Calculated properties

- BiSr$_4$Te$_2$Br [I4/mmm]: r2SCAN+D4 energy of formation -1.87 eV/atom
- ZnCdSrSi$_2$ [I-4m2]: OFR2 energy of formation -0.27 eV/atom
- Al$_5$Hf [Cmmm]: GGA-PBEsol energy of formation -0.21 eV/atom
- Cu$_2$SrSiAs [I4mm]: r²SCAN energy of formation -0.53 eV/atom
- LaFe2SiP [I4mm]: GGA-PBEsol energy of formation -0.90 eV/atom
- AlFe$_4$Ge$_3$ [Im-3m]: GGA-PBEsol energy of formation -0.21 eV/atom
- manganese monosilicide (MnSi) [Pm-3m]: optB88-vdW energy of formation -0.20 eV/atom; vs experimental value: MnSi (P213): formation enthalpy = -58.8 kJ/mol (298 K)
- Mn3Fe2RuNi3Ga3 [Imm2]: PET-OMat-S (machine-learned potential) energy of formation -0.20 eV/atom
- AlGaB$_2$P$_4$ [Pm]: GGA-PBEsol energy of formation -0.19 eV/atom
- ZnMgGeO$_4$ [Imma]: DFT-LDA (remark: doubtful: it includes the strain energy of another functional's geometry) energy of formation -2.33 eV/atom
- Mo$_4$W$_2$C$_5$Si [P3m1]: RPA@r2SCAN energy of formation -0.11 eV/atom
- Al$_3$Ga$_3$InP$_7$ [R3m]: GGA-PBEsol energy of formation -0.43 eV/atom
- TaSrN$_2$ [R-3m]: HSE energy of formation -1.05 eV/atom
- GaB$_4$As$_3$Sb$_2$ [R3m]: rVV10 (remark: doubtful: it includes the strain energy of another functional's geometry) energy of formation 0.25 eV/atom
- Cu$_2$PdCa [R3m]: HSE energy of formation -0.32 eV/atom
- Rb2TiBr2Cl4 [I4/mmm]: r2SCAN+D3(BJ) energy of formation -2.08 eV/atom
- BeCsBr$_2$Cl [Cmc2$_1$]: GGA-PBEsol energy of formation -1.60 eV/atom
- Sn$_2$Ru$_3$Nb$_2$ [R3m]: r²SCAN energy of formation -0.39 eV/atom
- Zn₂SnHgTe₄ [#12]: HSE energy of formation -0.24 eV/atom
- NiCu2 [C2/m]: r²SCAN energy of formation 0.05 eV/atom
- Sn$_3$Mg$_3$S$_2$Se$_4$ [P-3m1]: HSE (remark: doubtful: it includes the strain energy of another functional's geometry) energy of formation -0.87 eV/atom
- Al$_3$Ta$_2$ [P4/m]: HSE energy of formation -0.31 eV/atom; vs experimental value: Al3Ta2 (phase not stated): formation enthalpy = -94.6 kJ/mol (298 K, Knudsen effusion mass spectrometry)
- LuYAt$_6$ [Amm2]: rVV10 energy of formation -1.26 eV/atom
- In$_3$AlPAs$_3$ [Cm]: PET-OMat-S (machine-learned potential) energy of formation -0.06 eV/atom